amorphous In-Ga oxide (In:Ga = 1:2), O atom (bonded to 2 In and 1 Ga at 1.83 to 2.13 Å), defect-free, quenched sample 1 / r²SCAN (remark: such values missed their lab check; a learned potential made the glass) / oxygen-17 quadrupolar coupling C_Q: 5.88 MHz / EFG asymmetry parameter η: 0.29
T-phase (P42/nmc) Hf₀.₅Zr₀.₅O₂ (110) film with 4 layers of metal ions and vacuum on both sides, clean symmetry-constrained slab with alternating Hf and Zr planes, indexed to a 3.6 Å × 3.6 Å × 5.2 Å cell / r2SCAN+rVV10 (remark: not checked against measurements; keeps its phase only while its symmetry is held) / mean bond distance from surface O to its 2 nearest-neighbor cations: 2.05 Å / mean net Bader charge of surface O coordinated to 2 metal atoms: -1.27 e / mean bond distance from surface O to its 3 nearest-neighbor cations: 2.13 Å / mean net Bader charge of surface O coordinated to 3 metal atoms: -1.34 e
wurtzite-type GaN with magnesium substituted on 8.33% and titanium on 8.33% of the cation sites, stress-free, Ga₄₀Mg₄Ti₄N₄₈ SQS supercell, one configuration / HSE06 (remark: not checked against measurements) / lattice parameter a: 3.211 Å / unit-cell parameter c: 5.177 Å
cubic diamond (C), substitutional Sc, net charge +1 e / HSE06 (remark: rough, as its electronic state depends on the k-points) / Sc self-force constant along the softest principal axis: 16.5 eV/Å² / middle eigenvalue of the on-site force-constant matrix of Sc: 32.4 eV/Å² / on-site spring constant k_max of scandium in the direction of greatest stiffness: 62.4 eV/Å²
SiH2N(C(CH3)(NCH(CH3)2))(CH(CH3)2) adsorbed on Ni/Si-terminated NiSi(010) (axes b < a < c) / optB88-vdW//rev-vdW-DF2 (remark: the same calculation in rev-vdW-DF2 missed its lab check) / energy of formation from CH₄(g), NH₃(g), SiH₄(g) and H₂(g): 3.82 eV
reaction CuCl(C₂H₄)⁺(g) → Cu(C₂H₄)(g) + Cl⁺(g) / ωB97M-V//ωB97X-D3(BJ) (remark: not checked against measurements; unsure, as CCSD(T) disagrees; the double hybrid and the other functionals disagree) / reaction energy for dissociation at 0 K: 8.68 eV
In₂O₃ with an amorphous structure, O atom (bonded to 3 In; 2.52 Å from the defect) at an O vacancy holding one H (charge +1; as H on metal; the missing O was bonded to 4 In; nearest metals In at 1.8 Å, In at 2.6 Å, In at 2.6 Å, In at 3.6 Å and In at 3.6 Å) / r²SCAN (remark: not checked against measurements; a learned potential made the glass; includes a lasting rearrangement of the glass; without the cell's charged background, about 0.2 eV higher per unit of positive charge; with the core hole its sign may differ) / initial-state O 1s core-level shift (CLS) from the mean O binding energy in the defect-free film: -0.15 eV / O 1s BE shift (initial state only, same atom, defective minus pristine): 0.16 eV
product complex of the gas-phase ligand exchange Cu(acac)2 + AlCl3 → Cu(acac)Cl + Al(acac)Cl2, doublet; acac: acetylacetonate / ωB97X-D3(BJ) / d(Al–O) for the bond formed by the reaction: 1.81 Å / Mayer bond order of the Al–O bond formed in the reaction: 1.49
La₂CCl [R3̄m, no. 166] / PBEsol + Boltzmann transport with electron-phonon scattering (remark: the same calculation in r2SCAN missed its lab check) / a-axis phonon-limited resistivity at 295 K: 25.7 μΩ cm / electron-phonon resistivity at 295 K along [001]: 111 μΩ cm / electron-phonon resistivity ρe-ph at 295 K (inverse of the orientationally averaged conductivity): 34.5 μΩ cm / electron mean free path λ at 295 K, from the ρλ product and the phonon-limited resistivity: 5.89 nm
V_O defect in the vicinity of the interface between HfO₂/SiO₂ and Si₀.₅Ge₀.₅(001) coherently strained to Si, 0.3 Å into the Si0.5Ge0.5 from interface 1, the upper (001) face of Si0.5Ge0.5 against SiO2, total charge 0, reaction: Si-Si + H2 → Si-H + H-Si / HSE06 (remark: one path at one site in one model; not checked against measurements) / initial-state energy relative to the isolated neutral site and gas-phase H₂: -0.20 eV / transition-state energy relative to the isolated neutral site and gas-phase H₂: 2.22 eV / final-state energy relative to the isolated neutral site and gas-phase H₂: 0.63 eV
two-atom system of uncharged Lu and Pt in free space, vs. Ecm, classical scattering on the repulsive part of V(r), lowest state found / scalar-relativistic CCSD(T) (remark: not checked against measurements) / momentum-transfer cross section at 100 eV: 5.13 Å² / momentum-transfer cross section at 300 eV: 3.50 Å²
dissociative electron attachment to gas-phase P(CF₃)₂ producing P(CF₃)⁻ and CF₃ / ωB97M-V//ωB97X-D3(BJ) (remark: not checked against measurements) / Eth (thermochemical, 0 K): 1.00 eV
Ga-doped monoclinic ZrO₂ (P21/c) with Ga on 12.5% of cation sites and charge-compensating vacancies on 3.12% of O sites, lattice-matched to the polar phase's (001) plane under +2% biaxial strain, own minimum-energy orientation, cation disorder from a single Zr₂₈Ga₄O₆₂ SQS / PBEsol (remark: not checked against measurements) / theoretical energy band gap (counting any defect levels): 3.50 eV
dissociation of adsorbed NH₂N into adsorbed NH₂ and N on Cu(111) / rev-vdW-DF2 (remark: not checked against measurements) / ΔrE for separately adsorbed species: 0.03 eV
bare Si(001)-2×1 surface, neutral Ge atom on Si's site, lateral cell area of 2.36 nm² / r2SCAN+rVV10 (remark: this method missed its lab check) / energy of the atom in the sixth layer relative to the ninth layer: 0.00 eV
amorphous SiO2 with 4.1 OH per nm², reaction O-H* + Hf(NMe2)4 → O-Hf(NMe2)3* + HNMe2 (Hf(NMe2)4 = tetrakis(dimethylamido)hafnium) at a full inhibitor layer of dichlorodimethylsilane (bound by SiMe2Cl2 + H* → SiC2H6Cl* + HCl; 2.8 per nm²), less one molecule per cell,, 1.45 nm² cell, gas at 10 Pa / transition-state theory on HSE06-D3(BJ)//r2SCAN+rVV10 (remark: not checked against measurements; from a constrained structure, not a true saddle; one patch of a glass that a learned potential made; the slab has a lower form; with estimated vibrations) / activation energy of the reaction from the adsorbed state, from the local Arrhenius slope at 250 °C: 0.23 eV / log10 of the first-order rate constant for reaction of the adsorbed species, in s⁻¹, at 250 °C: 7.7 / log kb (base 10, backward reaction, s⁻¹) at 250 °C: 2.4 / log10 of the reactive sticking coefficient at 250 °C: -3.8